DFT results

Within r2SCAN+rVV10, ordered MgTe0.5Se0.5 (P-4m2) is found to have a formation enthalpy of -1.2 eV per atom.
Within HSE06, InZn2SbN4 (Pmn21) is found to have a HSE06 lattice thermal conductivity in the a direction at room temperature from the phonon BTE of 43.75 W m⁻¹ K⁻¹, a b-axis lattice thermal conductivity at room temperature (HSE06, phonon BTE) of 35.92 W m⁻¹ K⁻¹, a lattice thermal cond. κ_latt ∥ c (T = 300 K, HSE06, Boltzmann eq.) of 42.76 W m⁻¹ K⁻¹, a phonon mean free path at 50% cumulative lattice thermal conductivity at room temperature (BTE, HSE06) of 262.3 nm, an orientation-averaged phonon thermal conductivity at room temperature excluding phonon-isotope scattering (BTE with the HSE06 hybrid functional) of 44.75 W m⁻¹ K⁻¹ and a 4-phonon to total scattering rate ratio τ_4ph⁻¹/τ_tot⁻¹ for heat-carrying modes at room temperature (HSE06) of 5.29 %.
TaCu2KS4 (Ama2) was studied in r2SCAN, where its volumetric mass density equals 4.17 g/cm^3, its E_compound − E_competing phases equals -6 meV per atom and its atomization energy per atom equals 4.56 eV per atom.
PtSrSi (P213) was studied in r2SCAN+rVV10, where its total magnetic moment per atom equals 0.0 Bohr magnetons per atom.
Within r2SCAN, a clinopyroxene FeCaSi2O6(110) slab is found to have a surface energy γ of 0.8 J/m^2.
Zn2CdO3 (Cc) was studied in r2SCAN's bands fitted to HSE06's (with spin-orbit coupling), where its HSE06+SOC band gap of the bands used equals 1.73 eV.
MnMgF6 (R-3) was studied in HSE06 (remark: relaxed again to a volume 11% larger than its try's), where its maximum phonon frequency ω_max at Γ (HSE06, no NAC) equals 671 1/cm, its HSE06 integrated intensity of the strongest infrared band equals 1242 km/mol per formula unit, its total IR intensity per unit volume (HSE06) equals 30.49 km/mol per Å³, its HSE06 IR intensity ratio I_max/ΣI equals 41 % and its position of the strongest IR peak (HSE06) equals 614 1/cm.
Y4C2F (Imma) was studied in Boltzmann equation in the hybrid HSE06, where its fractional contribution of the wave-like channel to κph at room temperature (BTE, HSE06 force constants) equals 18.67 % and its mean frequency-normalised phonon linewidth at room temperature from HSE06 Boltzmann transport equals 7.63 %.